Crystal & System & Method & Remark & In-plane 2D polarization [pC/m] & Effective charge of a metal atom over its polar displacement [e] \\
\hline
an SnS-type monolayer of SnSiS2 (Si and S above, Sn and S below) & relaxed from a polar start & DFT-PBEsol & not checked against measurements; the polarization's branch is taken from another method; another form is lower than the polar one & 468 & 4.4 \\